DFT results

At the r2SCAN meta-GGA level, Sn at the Σ5 (210)[001] symmetric tilt grain boundary in bcc Mo (substituting on the most open Mo site, one solute atom per 0.89 nm²) (remark: this method missed its lab check) shows a solute binding energy relative to a substitutional site in bulk Mo, negative if bound of -0.92 eV.